DFT results

CaMn(CO3)2 (space group R-3), (01-12) surface, ending in half a plane of O over half a plane of C2O2, half a plane of O and CaMn, from the bulk band edges | HSE06 hybrid DFT | E_vac − E_VBM 7.40 eV
BaCo3O6 (space group C2/m), (010) surface, ending in CoO2 over BaCoO2, from the bulk band edges | r2SCAN+U | E_vac − E_VBM 5.94 eV
(100)-oriented monoclinic C₃H₄KN₇O surface (space group P2₁), 2 H termination above CN (out of CH₂N), a half-occupied layer of N₄O₂, C, 2 H (out of CH₂N) and C, from the bulk band edges | r2SCAN+rVV10 | E_vac − E_VBM 6.16 eV
SrAgTeF (space group P4/nmm), (100) surface, ending in SrAgTeF over SrAgTeF, from the bulk band edges | HSE06 hybrid DFT | E_vac − E_VBM 4.33 eV
(101)-oriented monoclinic ordered Cd₀.₅Zn₀.₅Te₀.₂₅Se₀.₇₅ surface (space group C2), ZnSe termination above Cd₂TeSe, from the bulk band edges | HSE06 hybrid DFT | E_vac − E_VBM 6.07 eV
pekovite (SrSi₂B₂O₈), (100) facet, O (out of 3 O) termination above 2 B, 2 O (out of 3 O), 2 O, Sr, 2 O, 2 Si, O, O, 2 Si, 2 O, Sr, 2 O and 3 O, from the bulk band edges | HSE06 hybrid DFT | E_vac − E_VBM 7.92 eV
(001)-oriented monoclinic AuBaSbTe₃ surface (space group P2₁/m), Te termination above Sb, Te and Ba, from the bulk band edges | r2SCAN+rVV10 | E_vac − E_VBM 4.82 eV
(001)-oriented orthorhombic Ru₂Ba₃LiO₉ surface (space group Cmcm), a half-occupied layer of Li termination above BaO₃, from the bulk band edges | HSE06 hybrid DFT | E_vac − E_VBM 4.62 eV
(110)-oriented monoclinic In₂Ba₃P₄ surface (space group C2/c), Ba termination above P, from the bulk band edges | r2SCAN+rVV10 | E_vac − E_VBM 3.22 eV
(110)-oriented cubic Cr₄InAgSe₈ surface (space group F-43m), a half-occupied layer of Se termination above AgInCr₂Se₄, from the bulk band edges | HSE06 hybrid DFT | E_vac − E_VBM 5.92 eV
(100)-oriented orthorhombic TlBF₄ surface (space group Pnma), F (out of BF₃) termination above BF₂ (out of BF₃), TlF, TlF, BF₃, BF₃ and TlF, from the bulk band edges | r2SCAN meta-GGA | E_vac − E_VBM 8.91 eV
Nd3UO6Cl3 (space group P63/m), (10-10) surface, ending in Cl over Nd, from the bulk band edges | HSE06 hybrid DFT (remark: 4f levels left out) | E_vac − E_VBM 6.82 eV
(110)-oriented scheelite HfGeO₄ surface, O termination above O and HfGe, from the bulk band edges | HSE06 hybrid DFT | E_vac − E_VBM 8.73 eV
(010)-oriented orthorhombic AuKS₅ surface (space group Ibam), S termination above 2 S and AuS₂, from the bulk band edges | r2SCAN meta-GGA | E_vac − E_VBM 6.11 eV
Ca3Si2P4 (space group P21/c), (010) surface, ending in Ca2P over P, from the bulk band edges | r2SCAN meta-GGA | E_vac − E_VBM 4.42 eV
Cs4MnAs2S8 (space group P-1), (010) surface, ending in Cs over S, from the bulk band edges | HSE06 hybrid DFT | E_vac − E_VBM 4.74 eV
(310)-oriented tetragonal MoGaO₄ surface (space group I4₁md), 2 O termination above 2 O, GaMo and 2 O, from the bulk band edges | r2SCAN+U | E_vac − E_VBM 7.06 eV
LuCuO2 (space group R-3m), (01-15) surface, ending in half a plane of Cu over LuO2, from the bulk band edges | HSE06 hybrid DFT | E_vac − E_VBM 5.20 eV
ε-VO(PO4) (space group Cc), (010) surface, ending in half a plane of O over V, from the bulk band edges | r2SCAN meta-GGA | E_vac − E_VBM 8.78 eV
(001)-oriented monoclinic MnSO₃·3H₂O surface, a half-occupied layer of H termination above a half-occupied layer of H and O, from the bulk band edges | r2SCAN+U+rVV10 | E_vac − E_VBM 5.59 eV
Gd5Y3O12 (space group I212121), (101) surface, ending in YO3 over 2 Gd, from the bulk band edges | r2SCAN meta-GGA | E_vac − E_VBM 4.86 eV
(001)-oriented orthorhombic HgBa₂S₃ surface (space group Pnma), Ba termination above S, from the bulk band edges | HSE06 hybrid DFT | E_vac − E_VBM 4.75 eV
La3CrN5 (space group I4/mcm), (100) surface, ending in La over 2 N, from the bulk band edges | HSE06 hybrid DFT (remark: The ionisation energy lies outside the usual range, so it may be wrong) | E_vac − E_VBM 2.01 eV
Y3ZrO6 (space group R-3), (01-12) surface, ending in YO2 over Y, from the bulk band edges | r2SCAN meta-GGA | E_vac − E_VBM 3.38 eV
(021)-oriented monoclinic ordered Sc₀.₁₂₅Al₀.₈₇₅N surface (space group Cm), ScAl₃N₄ termination above N, from the bulk band edges | r2SCAN meta-GGA | E_vac − E_VBM 5.27 eV
(110)-oriented orthorhombic ZnAg₂I₄ surface (space group Pmn2₁), Zn termination above I, from the bulk band edges | HSE06 hybrid DFT | E_vac − E_VBM 6.52 eV
(01-11)-oriented trigonal MoCr₂Sr₃O₉ surface (space group P-3m1), Cr₂MoO₆ termination above Sr₃O₃, from the bulk band edges | r2SCAN+U | E_vac − E_VBM 5.36 eV
(001)-oriented triclinic CoAgPO₄ surface (space group P-1), O termination above P, from the bulk band edges | HSE06 hybrid DFT | E_vac − E_VBM 7.31 eV
rock-salt PbTe (space group Fm-3m), (210) surface, ending in half a plane of PbTe over PbTe, from the bulk band edges | HSE06 hybrid DFT | E_vac − E_VBM 4.86 eV; vs experiment: PbTe (Fm-3m): ionisation energy 5 eV (photoemission threshold)
(110)-oriented cubic MnSrO₃ surface, a half-occupied layer of O termination above SrMnO, from the bulk band edges | HSE06 hybrid DFT | E_vac − E_VBM 7.28 eV
LiInNb3Cl9 (space group P-1), (001) surface, ending in Cl over In and Cl, from the bulk band edges | r2SCAN meta-GGA | E_vac − E_VBM 4.88 eV
(10-10)-oriented beta-MoSi₂ surface (space group P6₂22), Mo termination above 2 Si, from the bulk band edges | HSE06 hybrid DFT | E_vac − E_VBM 3.52 eV